Calculated properties

Within r2SCAN, RbBe2F5 [C2] is found to have an electron effective mass of 0.58 electron masses.